crystal; symmetry; case; functional; remark; result
HfSiO4; P-4m2; -; r²SCAN; -; calculated min. direct gap 3.177 eV
Ti3WO8; #10; at 7.5 GPa; PBEsol; -; electronic DOS in a window of about ±0.4 eV centered on the Fermi energy 0.383 states/eV per atom
AlIn3N4; #6; (100) biaxial strain, ε = +0.75%; PBE+D3; -; hole effective mass mh* harmonically averaged over directions 0.211 m_0
Sn2CO6; #21; -; MACE-MPA-0 (machine-learned potential); doubtful: it relaxed to a cell whose proportions differ from the given one's by over 8%; formation enthalpy -1.2 eV atom⁻¹